DFT results

Within r2SCAN meta-GGA, Zr2Se3 [C2/m] is found to have a density of 5.99 g/cm3, an energy relative to the most stable decomposition products of 12 meV atom⁻¹, an atomisation energy per atom of 5.37 eV per atom and a DOS at the Fermi level of 0.50 per eV per atom. Within r2SCAN meta-GGA, Al14Si3N18 [P3m1, trigonal] is found to have a density of 3.24 g/cm3, an energy relative to the most stable decomposition products of 70 meV atom⁻¹ and an atomisation energy per atom of 5.79 eV per atom.